Computed values

a free-standing (001) film of 6 cation layers cut from polar orthorhombic (Pca21) HfO2, polar axis c, with 1 × (F⁻ added on the positive face and H⁺ added on the negative face) per 26 Å² cell / r2SCAN+rVV10 (remark: not checked against measurements; sensitive to the arrangement of H; the k-mesh can miss a band edge) / electron affinity E_vac − EC (bulk EC, surface with positive bound polarization charge) 1.76 eV / electron affinity of the P− face measured from the bulk EC 1.85 eV
Gd-doped monoclinic Hf0.5Zr0.5O2 (P21/c) with Gd on 6.25% of cation sites and charge-compensating vacancies on 1.56% of O sites, in-plane cell vectors of the polar phase's (001) plane scaled by -1% biaxial strain, own orientation of lowest energy, one special quasi-random Hf15Zr15Gd2O63 cell / DFT (LDA) (remark: not checked against measurements) / total energy relative to the ferroelectric orthorhombic (Pca2_1) film -15.6 meV per formula unit